compound	symmetry	system	theory	volume per atom [Å³/atom]
orthorhombic intermetallic Nb5Au2Zn	Pmm2	-	DFT-r2SCAN	17.3
rhombohedral Ta2VCdP2S2	R-3m	spin-paired calculation	DFT-r2SCAN	17.7
TiWO5	P21	-	DFT-PBEsol	11.7
Mg2Al4B2O11	C2/c	-	DFT-r2SCAN	9.0
triclinic CdTi4(AsO4)6	P-1	-	DFT-r2SCAN	13.7
Zn2Fe3RhO8	P4332	-	r2SCAN+U	10.8
triclinic nickel oxide Ni9O10	P-1	-	r2SCAN+U	9.4
hexagonal intermetallic TaFe2Cu3	P6/mmm	-	DFT-PBEsol	12.6